Calculated properties

Calculations on Ni_i at the Si core of the vacancy-type Frank partial in SiC in P6_3mc (4H polytype, b = 1/4[0001], line direction ⟨11-20⟩, fault plane (0001), lowest-energy core found, one defect every 12.3 Å along the line) with r2SCAN yield a shortest interatomic distance from Ni in the bulk crystal (charge state 0) of 1.98 Å, a q_Löwdin(Ni), bulk, defect charge 0 of 0.68 e and a defect-induced volume change upon relaxation in the bulk, charge 0 of 8.6 Å3.
With r2SCAN, we obtain for amorphous GeO2 with one added Ni atom (charge state +1, averaged over the lowest-energy site in each cell) (remark: this method missed its lab check; a learned potential made the glass) a separation of the nickel atom from its closest neighbor of 1.96 Å.
With r2SCAN, we obtain for Ga-site Ni at the Ga-core Frank partial dislocation of vacancy character in GaAs (gallium arsenide) in F-43m (1/3⟨111⟩ partial dislocation, line along ⟨110⟩, fault in the (111) plane, core configuration of lowest energy found, periodic images of the defect 16.0 Å apart along the line) a shortest interatomic distance from Ni in the bulk crystal (charge state -1) of 2.35 Å, a q_Löwdin(Ni), bulk, defect charge -1 of 0.81 e and a Hirshfeld μ(Ni), bulk site, charge state -1 of 1.25 Bohr magnetons.
Calculations on a single Ni impurity atom in H-free SiOC glass with 9% C (charge state +1, averaged over the lowest-energy site in each cell) with r2SCAN (remark: this method missed its lab check; the glass is a bond-switching model) yield a separation of the nickel atom from its closest neighbor of 1.93 Å.